- Sr2MgGa2As4 in C2/m, +4.5% shear strain between [100] and [010]: r²SCAN mean distance to the nearest neighbour 2.632 Å, shortest distance from Mg to its first shell of neighbours 2.726 Å, longest distance from Mg to its first shell of neighbours 3.397 Å
- orthorhombic inverse perovskite OSiSr3, sheared by +0.75% between the [100] and [010] axes: r²SCAN mean distance to the nearest neighbour 2.686 Å, shortest distance from Si to its first shell of neighbours 3.186 Å, longest distance from Si to its first shell of neighbours 3.560 Å
- monoclinic Ga2Ge2Te7 in No. 12, keeping the Sc2Ge2Te7 lattice: GGA-PBEsol mean distance to the nearest neighbour 2.672 Å, mean distance from the Ga site to its 6 nearest neighbours 2.906 Å
- AgGaSe2 in P42/m, on the lattice of AuGaSe2: HSE mean distance to the nearest neighbour 2.453 Å, mean distance from the Ag site to its 2 nearest neighbours 2.497 Å
- TlNiInF6 in P312: r²SCAN (remark: doubtful: two programs disagree under PBEsol) mean distance to the nearest neighbour 2.106 Å, mean distance from the In site to its 6 nearest neighbours 2.095 Å
- KSnAs in P63mc, +2% biaxial strain in the (10-10) plane, other dimensions held: r²SCAN mean distance to the nearest neighbour 2.939 Å, shortest distance from Sn to its first shell of neighbours 2.736 Å, longest distance from Sn to its first shell of neighbours 2.756 Å
- trigonal Br2GeY2 in No. 164, keeping the La2GeBr2 lattice: rev-vdW-DF2 mean distance to the nearest neighbour 2.990 Å, mean distance from the Y site to its 6 nearest neighbours 2.997 Å
- trigonal SSe6Sn4Te in No. 156, ε = +4.5% along [11-20], all other strain components zero: r²SCAN+D3(BJ) mean distance to the nearest neighbour 2.703 Å, shortest distance from S to its first shell of neighbours 2.600 Å, longest distance from S to its first shell of neighbours 2.684 Å